formula; symmetry; system; theory; V/N [Å3/atom]
SnB2ZrO6; R-3; -; r²SCAN; 12.2
PdIr5; P4/mmm; -; r²SCAN; 14.4
hafnium triselenide; P2_1/m; uniaxial strain ε = -1% along [100]; rev-vdW-DF2; 23.2
Nb7V3; C2/m; -; PBEsol; 16.2
magnesium gallium selenide; P-42m; -; HSE06; 25.5
MoPt7; P-6m2; -; PBEsol; 15.1
InNi2Co; P4/mmm; -; MS-B86bl; 13.1
Ge3Sn2Se2Te3; C2/m; -; LDA; 25.6